Calculations on AgSbSe (space group Pnma) with PBEsol (remark: without LO-TO splitting) yield a top optical phonon of 223 cm-1.